Q: What does BEEF-vdW give for a (010)-oriented surface of orthorhombic In₄GaAsSb₄ (Imm2, orthorhombic) (9.0 Å thin film)?
A: The valence band maximum below the vacuum level is 4.7 eV.

Q: What does r2SCAN give for a (010)-oriented surface of monoclinic Rb₂CdSbH (P2₁/m, monoclinic) (4.7 Å thin film)?
A: The valence band maximum below the vacuum level is 2.6 eV.

Task: estimate the HSE06 result for a (11-20)-oriented surface of rhombohedral CsBr₃ (R-3m, rhombohedral) (6.4 Å thin film).
Answer: valence band maximum below the vacuum level 7.4 eV

Q: What does PBEsol give for the (010) surface of AgHg2InS4 (Cm) (10.3 Å film)?
A: The valence band maximum below the vacuum level is 5.6 eV.

Q: What does LDA give for the (11-20) surface of CuSiAsS (R3m) (7.5 Å film)?
A: The valence band maximum below the vacuum level is 5.4 eV.

Task: estimate the LDA result for a (010)-oriented surface of monoclinic GaAl₄PAs₄ (Cm, monoclinic) (4.0 Å thin film).
Answer: valence band maximum below the vacuum level 5.8 eV

Q: What does LDA give for a freestanding sheet of monoclinic W₂S₂SeTe (Cm, monoclinic) (1L nanosheet) (remark: doubtful)?
A: The valence band maximum below the vacuum level is 5.7 eV.

Task: estimate the r2SCAN+rVV10 result for a (101)-oriented surface of tetragonal Lu₂MoO₆ (I-42m, tetragonal) (15.4 Å thin film).
Answer: valence band maximum below the vacuum level 6.6 eV

Task: estimate the PBEsol result for a (001)-oriented surface of tetragonal KTlCl₄ (I4₁/a, tetragonal) (15.1 Å thin film).
Answer: valence band maximum below the vacuum level 7.7 eV

Task: estimate the r2SCAN result for a freestanding sheet of hexagonal SnZnTe₂ (P6₃mc, hexagonal) (1L nanosheet) (remark: doubtful).
Answer: valence band maximum below the vacuum level 5.9 eV

Q: What does PBEsol give for the neutral B vacancy in a sheet of B₂S₂O₉ (calculated in a cell of 52 atoms) (remark: doubtful)?
A: The valence band maximum below the vacuum level is 9.0 eV.

Q: What does r2SCAN give for a (010)-oriented surface of monoclinic Pb₄SSeTe₂ (Cm, monoclinic) (11.0 Å thin film)?
A: The valence band maximum below the vacuum level is 4.7 eV.

Q: What does LDA give for a (110)-oriented surface of tetragonal Pb₃SnSe₄ (P4/mmm, tetragonal) (12.1 Å thin film)?
A: The valence band maximum below the vacuum level is 4.5 eV.

Q: What does PBEsol give for a (100)-oriented surface of orthorhombic Ca₂CdAsSb (Cmc2₁, orthorhombic) (4.4 Å thin film)?
A: The valence band maximum below the vacuum level is 3.7 eV.

Q: What does PBEsol give for a (100)-oriented surface of orthorhombic ordered Hg₀.₅Zn₀.₅Te (Pmn2₁, orthorhombic) (4.4 Å thin film)?
A: The valence band maximum below the vacuum level is 5.2 eV.

Task: estimate the HSE06 result for the (11-20) surface of Na2TaVSe4 (P-6m2) (8.6 Å film).
Answer: valence band maximum below the vacuum level 4.5 eV

Q: What does HSEsol give for the (11-20) surface of MgBe2P2 (P-3m1) (5.4 Å film)?
A: The valence band maximum below the vacuum level is 5.5 eV.

Q: What does r2SCAN give for a (110)-oriented surface of triclinic ScSeS (P-1, triclinic) (11.5 Å thin film)?
A: The valence band maximum below the vacuum level is 6.2 eV.

Task: estimate the r2SCAN+D3(BJ) result for a (100)-oriented surface of tetragonal TaAsO₅ (P4/n, tetragonal) (13.3 Å thin film).
Answer: valence band maximum below the vacuum level 8.3 eV

Task: estimate the EV93 result for the (11-20) surface of Sr2AsI (R-3m) (4.6 Å film).
Answer: valence band maximum below the vacuum level 3.3 eV

Task: estimate the HSE06 result for a (100)-oriented surface of tetragonal BaCuSF (P4/nmm, tetragonal) (12.1 Å thin film).
Answer: valence band maximum below the vacuum level 4.2 eV

Task: estimate the PBEsol result for a (001)-oriented surface of monoclinic KMnF₃ (P2₁/m, monoclinic) (8.8 Å thin film) (remark: not the ground state).
Answer: valence band maximum below the vacuum level 3.8 eV

Q: What does SG4 give for a freestanding sheet of monoclinic SnBiSbTe₄ (P2/m, monoclinic) (2 ML)?
A: The valence band maximum below the vacuum level is 4.7 eV.

Task: estimate the PBEsol result for a (110)-oriented surface of monoclinic SrBiF₅ (C2/c, monoclinic) (8.4 Å thin film).
Answer: valence band maximum below the vacuum level 7.0 eV